Computed values

A Si atom (in Cl3Si; bonded to 3 Cl, and to Si of the surface) of reacted SiCl4 (split into Cl3Si (on Si) and Cl (on Si)) on clean silicon (111) surface with its 2×2 adatom–rest-atom reconstruction (coverage 0.65 per nm²) was studied in r²SCAN+rVV10 (remark: the real surface's full reconstruction is left out; other products may be lower), where its bond length Si-Cl equals 2.05 Å, its bond length Si-Si (to the surface) equals 2.34 Å and its height above the adsorbate-free surface's top heavy atom equals 1.2 Å.